When Ir3O6Rb (C2/m, #12) is calculated with MS-B86bl (remark: doubtful: it includes the strain energy of another functional's geometry), the formation energy is -0.61 eV per atom.
When Co7Fe2Pd3 (Cm, #8) is calculated with BEEF-vdW (remark: doubtful: it includes the strain energy of another functional's geometry), the formation energy is 0.07 eV per atom.
We ran WC on Co2FeZn (Fm-3m, #225) (remark: doubtful: it includes the strain energy of another functional's geometry) and found that its formation energy is -0.04 eV per atom.
When B2Fe3Sc (P6/mmm, #191) is calculated with PET-OMat-S (machine-learned potential), the formation energy is -0.43 eV per atom.
When Ba2SrY3Ag3Al3 (Imm2) is calculated with HSE06, the formation energy is -0.15 eV per atom.
When Mg7CuO8 (P4/mmm) is calculated with r2SCAN+rVV10, the formation energy is -2.73 eV per atom.
We ran rVV10 on C4H8N3O4P (P1, #1) and found that its formation energy is -0.71 eV per atom.
When HfPt2Se6 (C2/m, #12) is calculated with rev-vdW-DF2, the formation energy is -0.66 eV per atom.